A sheet of TaSTe in R3m (1 layer) was studied in PBE+D3(BJ), where its cleaving energy equals 0.63 J/m².

A sheet of NbSe2 in P63/mmc (2 layers) was studied in PBE+D3(BJ), where its cleaving energy equals 0.58 J/m².